Calculated properties

When tetragonal HfSi4C5 in I-4, tetragonal is calculated with GFN1-xTB (tight binding), the electron effective mass is 2.89 m_e.